Computed values

[DFT-r2SCAN] alpha-copper(II) orthovanadate: conduction-band effective mass = 11.00 mₑ
[DFT-r2SCAN] SrCuTeF [P4/nmm]: avg. Bader vol. (Sr) = 17.7 Å3, avg. Bader vol. (Cu) = 15.1 Å3, avg. Bader vol. (Te) = 35.4 Å3, avg. Bader vol. (F) = 14.5 Å3
[r2SCAN+rVV10] Na2YbCdSb2 [Pmc21]: incompressibility = 36 GPa
[DFT-r2SCAN] Zr₃TiC₂Se₂ [P3m1]: Se 4p orbital occupancy per atom = 4.6, centre of gravity of the occupied Se 4p states with respect to the Fermi energy = -4.65 eV
[DFT-r2SCAN] ZrGa2 [Cmmm]: mean interband ε″ (800–2500 nm) = 31
[r2SCAN+U] MnP2O7 [P21/c]: incompressibility = 88 GPa
[r2SCAN+rVV10] C15H26Br2N2Zn [P1]: stiffness coefficient c44 = 6.9 GPa, stiffness coefficient c55 = 8.0 GPa, stiffness coefficient c66 = 5.4 GPa, stiffness coefficient c14 = 2.1 GPa, stiffness coefficient c15 = 0.4 GPa, stiffness coefficient c16 = 3.6 GPa
[r2SCAN+rVV10 shifted to the HSE06 gap] C₈H₈N₂O₄S₂ [P-1]: n(589 nm) at 26° from the a axis = 1.63, index of refraction at 36° to the b-axis for a wavelength of 589 nm = 1.80, refractive index at 589 nm at 33° to the c axis = 1.86